Calculated properties

- a single Ti adatom at a B step (with a triangular microfacet) of Pt(111): transition-state theory on RPBE with PBEsol's prefactor (remark: the same calculation in r2SCAN+rVV10 missed its lab check on barriers; the adatom is metastable, as it's lower once it enters or rearranges the surface; the program warned about an electronic state; the prefactor is assumed, and may be tenfold off; only a scale, as the barrier is under 3 kT) exchange rate per path for step descent at 25 °C 2.1e+11 s⁻¹, exchange rate per path for step descent at 100 °C 3.8e+11 s⁻¹, exchange rate per path for step descent at 250 °C 7.5e+11 s⁻¹, exchange rate per path for step descent at 400 °C 1.1e+12 s⁻¹
- a single Co adatom at a close-packed step of Rh(100): transition-state theory on RPBE with PBEsol's prefactor (remark: the same calculation in r2SCAN+rVV10 missed its lab check on barriers; the prefactor is assumed, and may be tenfold off) exchange rate per path for step descent at 25 °C 0.0065 s⁻¹, exchange rate per path for step descent at 100 °C 5.9 s⁻¹, exchange rate per path for step descent at 250 °C 14000 s⁻¹, exchange rate per path for step descent at 400 °C 1e+06 s⁻¹
- a single Mg adatom at a B step (with a triangular microfacet) of Al(111): transition-state theory on PBEsol with r2SCAN+rVV10's prefactor (remark: the same calculation in r2SCAN+rVV10 missed its lab check on barriers; the prefactor is assumed, and may be tenfold off; only a scale, as the barrier is under 3 kT) exchange rate per path for step descent at 25 °C 6.3e+11 s⁻¹, exchange rate per path for step descent at 100 °C 8.5e+11 s⁻¹, exchange rate per path for step descent at 250 °C 1.2e+12 s⁻¹, exchange rate per path for step descent at 400 °C 1.4e+12 s⁻¹
- single molybdenum adatom at a close-packed step of V(110): transition-state theory on PBEsol (remark: the same calculation in r2SCAN+rVV10 missed its lab check on barriers; the adatom is metastable, as it's lower once it enters or rearranges the surface; the prefactor is assumed, and may be tenfold off; only a scale, as the barrier is under 3 kT) exchange rate per path for step descent at 25 °C 1.3e+11 s⁻¹, exchange rate per path for step descent at 100 °C 2.2e+11 s⁻¹, exchange rate per path for step descent at 250 °C 4.1e+11 s⁻¹, exchange rate per path for step descent at 400 °C 5.8e+11 s⁻¹
- single Pt atom adsorbed at the B step edge (triangular microfacet) of Au(111): transition-state theory on PBEsol with r2SCAN+rVV10's prefactor (remark: the same calculation in r2SCAN+rVV10 missed its lab check on barriers; the adatom is metastable, as it's lower once it enters or rearranges the surface; the prefactor is assumed, and may be tenfold off) exchange rate per path for step descent at 25 °C 1.3e+08 s⁻¹, exchange rate per path for step descent at 100 °C 8.6e+08 s⁻¹, exchange rate per path for step descent at 250 °C 7.4e+09 s⁻¹, exchange rate per path for step descent at 400 °C 2.4e+10 s⁻¹
- a single Cr adatom at a B step (with a triangular microfacet) of Ag(111): transition-state theory on r2SCAN+rVV10 (remark: this method missed its lab check on barriers; the prefactor is assumed, and may be tenfold off; only a scale, as the barrier is under 3 kT) exchange rate per path for step descent at 400 °C 1e+11 s⁻¹